DFT results

We ran r2SCAN molecular dynamics on the N PKA in BN (hexagonal BN structure, bonded to 3 B, 192-atom cell at 0 K, at r2SCAN+rVV10's lattice, kicked about 3° off [0001], 88° from pointing at a bonded neighbour, on a line that passes 0.2 Å from the B atom 3.2 Å ahead) (remark: not checked against measurements) and found that its stored energy E_stored of the relaxed displacement damage from a primary knock-on atom of 32.6 eV is 10.12 eV and its stored energy E_stored of the relaxed displacement damage from a primary knock-on atom of 35.7 eV is 10.13 eV.